When Ag₂ZnSiTe₄ [I4̄] is calculated with r2SCAN+rVV10, the m* of holes parallel to the (001) plane is 0.57 m₀ and the hole effective mass along the c axis is 0.36 m₀.
We ran r2SCAN on Hf₆PdCu [I4/mmm] and found that its real permittivity ε′ at 633 nm is -6.8 and its imaginary part of the relative permittivity at 633 nm is 26.
We ran r2SCAN on Sr₄TiN₄ [P1̄] and found that its me* is 0.53 m₀.
When Hf2NbZn6 [P6/mmm] is calculated with r2SCAN, the bulk modulus B is 130 GPa.
We ran r2SCAN on Ba4LuPt3O12 [C2/m] and found that its Pt–O nearest-neighbor distance is 1.97 Å, its Lu–O nearest-neighbor distance is 2.16 Å and its Ba–O nearest-neighbor distance is 2.73 Å.
We ran r2SCAN on Ca₃Pt₂Zn₂As₄ [P3̄m1] and found that its reflectance at 450 nm is 34 %, its reflectance at 550 nm is 29 %, its reflectance at 633 nm is 37 % and its reflectance at 650 nm is 40 %.
When La₆RuAg₅ [Cmmm] is calculated with r2SCAN, the reflectance at 450 nm is 48 %, the reflectance at 550 nm is 58 %, the reflectance at 633 nm is 51 % and the reflectance at 650 nm is 51 %.
When Tl₂Rh₂SnO₆ [C2/m] is calculated with r2SCAN, the heat of formation is -1.1 eV/atom.
When C9H12N4O2S [C2/m] is calculated with r2SCAN+rVV10, the E_hull is 173 meV per atom, the E_coh per atom is 4.70 eV/atom and the theoretical density is 1.49 g/cc.
When Tl₃InSe₂ [C2/m] is calculated with r2SCAN+rVV10, the Tl 6s PDOS at EF (states/eV/Tl atom) is 0.021, the Tl 6p PDOS at EF (states/eV/Tl atom) is 0.13, the In 5s PDOS at EF (states/eV/In atom) is 0.077, the In 5p PDOS at EF (states/eV/In atom) is 0.13 and the Se 4p PDOS at EF (states/eV/Se atom) is 0.070.
When C₁₈H₁₀N₄ [C2/c] is calculated with r2SCAN+rVV10, the mean atoms-in-molecules (AIM) charge on C is 0.23 e, the mean atoms-in-molecules (AIM) charge on H is 0.09 e and the mean atoms-in-molecules (AIM) charge on N is -1.27 e.
When W2Co3Ir3 [Pm] is calculated with r2SCAN, the ħω_p is 2.30 eV, the RMS Fermi velocity is 2.27 ×10⁵ m/s, the electrical resistivity times electron MFP is 25.1 ×10⁻¹⁶ Ω m², the smallest principal plasma frequency is 2.09 eV, the Drude plasma energy (maximum over directions) is 2.51 eV and the resistivity scaling figure of merit ρλ for the best axis is 20.8 ×10⁻¹⁶ Ω m².
When BiAuTe₂ [R3̄m] is calculated with r2SCAN+rVV10 shifted to the HSE06 gap, the calculated offset of the absorption onset above the band gap is 0.37 eV, the energy at which direct absorption first reaches 10 per micrometre is 1.92 eV, the 589 nm absorption coefficient due to k-conserving transitions is 21 per μm and the ideal solar cell efficiency for a 0.5 μm thick absorber with direct absorption only is 20.9 %.
We ran r2SCAN on CaPdCd [Pnma] and found that its Pd–Cd nearest-neighbor distance is 2.77 Å and its Ca–Pd nearest-neighbor distance is 3.08 Å.
We ran r2SCAN+U on FeOF [Pnma] and found that its principal component of the electric field gradient at the fluorine site is -4.67 ×10²¹ V/m² and its EFG asymmetry parameter η at the F site is 0.54.
When C₁₄H₁₈Cl₂N₂PdS₂ [P2₁/c] is calculated with r2SCAN+rVV10, the average volume per atom is 11 Å3/atom.
When Nb₄InC₃ [P6₃/mmc] is calculated with r2SCAN, the heat of formation is -0.6 eV/atom.
We ran r2SCAN on La3Ru2Al3 [C2/m] and found that its average volume per atom is 24 Å3/atom.
We ran r2SCAN on La₃PdSi₃ [Imm2] and found that its C44 is 24.5 GPa, its C55 is 24.0 GPa and its C66 is 44.3 GPa.
When Zr₆C₂NSe₃ [C2/m] is calculated with r2SCAN, the density of states at the Fermi level is 0.56 per eV per atom.
We ran r2SCAN on Pd₂AuSb [Fm3̄m] and found that its ħω_p is 6.48 eV, its RMS Fermi velocity is 9.47 ×10⁵ m/s and its electrical resistivity times electron MFP is 11.1 ×10⁻¹⁶ Ω m².
We ran r2SCAN+rVV10 on C₂H₂N₆ [P2₁/c] and found that its H–N nearest-neighbor distance is 1.03 Å, its first-neighbor distance r(N–N) is 1.32 Å and its C–N nearest-neighbor distance is 1.35 Å.
When Mg2PdBi [Pmma] is calculated with r2SCAN, the Im ε_inter at ħω = 3 eV is 10 and the Im ε_inter at ħω = 5 eV is 4.0.
We ran r2SCAN+rVV10 on KGa₂PaBr₈ [P2/m] and found that its Pa–Br nearest-neighbor distance is 2.68 Å, its Ga–Br nearest-neighbor distance is 2.74 Å and its K–Br nearest-neighbor distance is 3.17 Å.